First-principles data

Within DFT-r2SCAN, V2FeNi6 (C2/m) is found to have a nearest-neighbour bond length d(V–Ni) of 2.46 Å, a nearest-neighbour Ni–Ni distance of 2.47 Å and a nearest-neighbour bond length d(V–Fe) of 2.47 Å. Within r2SCAN+rVV10, Sr3IrSb3 (C2/m, #12) is found to have a nearest-neighbour bond length d(Ir–Sb) of 2.60 Å, a nearest-neighbour Sb–Sb distance of 2.86 Å and a nearest-neighbour bond length d(Sr–Sb) of 3.26 Å. Within r2SCAN+rVV10, CuInAt4 (I-4) is found to have a nearest-neighbour bond length d(Cu–At) of 2.68 Å and a nearest-neighbour bond length d(In–At) of 2.85 Å. Within DFT-r2SCAN, La4Ga2N (I4/mmm, #139) is found to have a nearest-neighbour bond length d(La–N) of 2.50 Å and a nearest-neighbour bond length d(La–Ga) of 3.08 Å. LaAu3Si (I4mm, #107) was studied in DFT-r2SCAN, where its nearest-neighbour bond length d(Au–Si) equals 2.38 Å and its nearest-neighbour bond length d(La–Au) equals 3.33 Å. Within DFT-r2SCAN, LaCuGe (P63/mmc, #194) is found to have a nearest-neighbour bond length d(Cu–Ge) of 2.49 Å and a nearest-neighbour bond length d(La–Cu) of 3.23 Å. LaY2Pd (P4/mmm, #123) was studied in DFT-r2SCAN, where its nearest-neighbour bond length d(Y–Pd) equals 3.04 Å and its nearest-neighbour La–La distance equals 3.61 Å. Within DFT-r2SCAN, ScZrFeSi2 (C2/m) is found to have a nearest-neighbour bond length d(Fe–Si) of 2.28 Å, a nearest-neighbour bond length d(Sc–Si) of 2.72 Å and a nearest-neighbour bond length d(Zr–Si) of 2.77 Å. Within DFT-r2SCAN, Ba3Au3Zn8 (C2/m, #12) is found to have a nearest-neighbour bond length d(Au–Zn) of 2.58 Å, a nearest-neighbour Zn–Zn distance of 2.62 Å and a nearest-neighbour bond length d(Ba–Zn) of 3.21 Å. Within r2SCAN+rVV10, Cs3ScS3 (C2/m, #12) is found to have a nearest-neighbour bond length d(Sc–S) of 2.40 Å and a nearest-neighbour bond length d(Cs–S) of 3.36 Å. Within r2SCAN+rVV10, Ag2Pb3Br8 (C2/m, #12) is found to have a nearest-neighbour bond length d(Ag–Br) of 2.64 Å and a nearest-neighbour bond length d(Pb–Br) of 2.99 Å. Within r2SCAN+rVV10, C10H10ClNO3 (P-1, #2) is found to have a nearest-neighbour bond length d(H–Cl) of 2.04 Å. Li4PbCu3F12 (Im-3, #204) was studied in r2SCAN+U, where its nearest-neighbour bond length d(Cu–F) equals 1.91 Å, its nearest-neighbour bond length d(Li–F) equals 2.00 Å and its nearest-neighbour bond length d(Pb–F) equals 2.67 Å. Ag2Ga12Te19 (P1, #1) was studied in r2SCAN+rVV10, where its nearest-neighbour bond length d(Ga–Te) equals 2.48 Å and its nearest-neighbour bond length d(Ag–Te) equals 2.84 Å. Co5PdSe8 (F-43m, #216) was studied in DFT-r2SCAN, where its nearest-neighbour bond length d(Co–Se) equals 2.36 Å and its nearest-neighbour bond length d(Pd–Se) equals 2.43 Å. Rb2PaPuO6 (P4/mmm, #123) was studied in r2SCAN+U, where its nearest-neighbour bond length d(Pu–O) equals 2.14 Å, its nearest-neighbour bond length d(Pa–O) equals 2.17 Å and its nearest-neighbour bond length d(Rb–O) equals 3.03 Å.